Calculated properties

DFT (PBE) predicts that HfCa2GeO6 in P4/mmm has a mean electron effective mass of 0.33 m_e.